Computed values

| crystal | space group | functional | unit-cell parameter a [angstrom] | lattice parameter c [angstrom] |
|---|---|---|---|---|
| tetragonal LaPt3B | No. 99 | r2SCAN | 4.042 | 5.135 |